First-principles data

Q: What does r2SCAN meta-GGA give for Ga₂AgRhLa [P4/nmm]?
A: The CIE L* is 79, the CIELAB a* (+ red, − green) is -1, the CIE 1976 b* coordinate is 5 and the CIELAB chroma is 5.

Task: estimate the r2SCAN meta-GGA result for PtY₂Ge₃ [Fmmm].
Answer: CIE L* 77, CIELAB a* (+ red, − green) 0.00, CIE 1976 b* coordinate 3 and CIELAB chroma 3

Q: What does r2SCAN meta-GGA give for AgMg₂Ge₂ [P4/mbm]?
A: The CIE L* is 76, the CIELAB a* (+ red, − green) is 3, the CIE 1976 b* coordinate is -7 and the CIELAB chroma is 8.

Task: estimate the r2SCAN meta-GGA result for La2Ni4CuGe3 [P-4m2].
Answer: CIE L* 77, CIELAB a* (+ red, − green) 2, CIE 1976 b* coordinate 11 and CIELAB chroma 11

Task: estimate the r2SCAN meta-GGA result for CuCaSrSi₃ [Fmmm].
Answer: CIE L* 69, CIELAB a* (+ red, − green) -1, CIE 1976 b* coordinate -5 and CIELAB chroma 5

Q: What does r2SCAN meta-GGA give for AlRu₄Zr₃ [R-3m]?
A: The CIE L* is 76, the CIELAB a* (+ red, − green) is 0.00, the CIE 1976 b* coordinate is -1 and the CIELAB chroma is 1.

Task: estimate the r2SCAN meta-GGA result for Ir₅HfSc₂B₂ [P4/mbm].
Answer: CIE L* 74, CIELAB a* (+ red, − green) 2, CIE 1976 b* coordinate 1 and CIELAB chroma 2

Task: estimate the r2SCAN meta-GGA result for ZnWTi₂ [P4/mmm].
Answer: CIE L* 77, CIELAB a* (+ red, − green) 2, CIE 1976 b* coordinate -4 and CIELAB chroma 5

Task: estimate the r2SCAN meta-GGA result for Sr2PdAlO6 [I4/m].
Answer: CIE L* 56, CIELAB a* (+ red, − green) -4, CIE 1976 b* coordinate -7 and CIELAB chroma 8

Task: estimate the r2SCAN meta-GGA result for Zr2Pd2AgAuIn2 [P-4m2].
Answer: CIE L* 70, CIELAB a* (+ red, − green) 1, CIE 1976 b* coordinate 1 and CIELAB chroma 2

Q: What does r²SCAN+rVV10 give for CaAg₂Cs₃Br₉ [P-3m1]?
A: The CIE L* is 39, the CIELAB a* (+ red, − green) is 33, the CIE 1976 b* coordinate is 29 and the CIELAB chroma is 44.

Task: estimate the r2SCAN meta-GGA result for Ni₆CoFe [P4/mmm].
Answer: CIE L* 86, CIELAB a* (+ red, − green) 1, CIE 1976 b* coordinate 1 and CIELAB chroma 1

Q: What does r2SCAN meta-GGA give for Y3ScIr4 [P4/mmm]?
A: The CIE L* is 78, the CIELAB a* (+ red, − green) is 5, the CIE 1976 b* coordinate is 25 and the CIELAB chroma is 26.

Task: estimate the r2SCAN meta-GGA result for Al₃AuSc₄ [P4/mmm].
Answer: CIE L* 79, CIELAB a* (+ red, − green) 0.00, CIE 1976 b* coordinate 3 and CIELAB chroma 3

Task: estimate the r2SCAN meta-GGA result for Rh₄Mg₃Si [R-3m].
Answer: CIE L* 78, CIELAB a* (+ red, − green) 1, CIE 1976 b* coordinate 4 and CIELAB chroma 4

Q: What does r2SCAN meta-GGA give for Al₃PtPd [P3m1]?
A: The CIE L* is 76, the CIELAB a* (+ red, − green) is -7, the CIE 1976 b* coordinate is 9 and the CIELAB chroma is 12.

Q: What does r2SCAN meta-GGA give for CaMg3Ga [P21/m]?
A: The CIE L* is 86, the CIELAB a* (+ red, − green) is -1, the CIE 1976 b* coordinate is -1 and the CIELAB chroma is 2.

Q: What does r2SCAN meta-GGA give for La4IrPtAg2 [P2/m]?
A: The CIE L* is 78, the CIELAB a* (+ red, − green) is 11, the CIE 1976 b* coordinate is 18 and the CIELAB chroma is 21.

Task: estimate the r2SCAN meta-GGA result for Sn₄Au₂Cu [C2/m].
Answer: CIE L* 90, CIELAB a* (+ red, − green) 0.00, CIE 1976 b* coordinate 3 and CIELAB chroma 3

Task: estimate the r2SCAN meta-GGA result for Y4RhAl [F-43m].
Answer: CIE L* 77, CIELAB a* (+ red, − green) -3, CIE 1976 b* coordinate -3 and CIELAB chroma 4

Task: estimate the r2SCAN meta-GGA result for ZnPdIrSc [F-43m].
Answer: CIE L* 79, CIELAB a* (+ red, − green) 2, CIE 1976 b* coordinate 12 and CIELAB chroma 12

Q: What does r2SCAN meta-GGA give for Pr₈B₇Cl₇ [P-1]?
A: The CIE L* is 63, the CIELAB a* (+ red, − green) is 0.00, the CIE 1976 b* coordinate is 1 and the CIELAB chroma is 1.

Task: estimate the r²SCAN+rVV10 result for Bi₂Au₂Sr [I4/mmm].
Answer: CIE L* 77, CIELAB a* (+ red, − green) 2, CIE 1976 b* coordinate 2 and CIELAB chroma 3

Q: What does r2SCAN meta-GGA give for Sn₂AuS [R-3m]?
A: The CIE L* is 85, the CIELAB a* (+ red, − green) is 0.00, the CIE 1976 b* coordinate is -4 and the CIELAB chroma is 4.

Task: estimate the r2SCAN meta-GGA result for ZnBaGe [P-6m2].
Answer: CIE L* 66, CIELAB a* (+ red, − green) 13, CIE 1976 b* coordinate -4 and CIELAB chroma 13

Q: What does r2SCAN meta-GGA give for Mg7Zr2 [P-31m]?
A: The CIE L* is 86, the CIELAB a* (+ red, − green) is 1, the CIE 1976 b* coordinate is -4 and the CIELAB chroma is 4.

Q: What does r2SCAN meta-GGA give for InPtSr₂ [Amm2]?
A: The CIE L* is 73, the CIELAB a* (+ red, − green) is 1, the CIE 1976 b* coordinate is 2 and the CIELAB chroma is 2.

Q: What does r2SCAN meta-GGA give for SnAu₄Sr₅ [P4/mmm]?
A: The CIE L* is 75, the CIELAB a* (+ red, − green) is 3, the CIE 1976 b* coordinate is 25 and the CIELAB chroma is 25.

Task: estimate the r2SCAN meta-GGA result for Cu₂ScCa [P4/mmm].
Answer: CIE L* 76, CIELAB a* (+ red, − green) 0.00, CIE 1976 b* coordinate 13 and CIELAB chroma 13

Q: What does r2SCAN meta-GGA give for MgPt6Al8 [R-3]?
A: The CIE L* is 69, the CIELAB a* (+ red, − green) is 3, the CIE 1976 b* coordinate is -6 and the CIELAB chroma is 7.

Task: estimate the r2SCAN meta-GGA result for SrNiAgGe [P4/nmm].
Answer: CIE L* 78, CIELAB a* (+ red, − green) 1, CIE 1976 b* coordinate 12 and CIELAB chroma 12

Task: estimate the r2SCAN meta-GGA result for IrLaGe [P2₁3].
Answer: CIE L* 76, CIELAB a* (+ red, − green) 0.00, CIE 1976 b* coordinate 3 and CIELAB chroma 3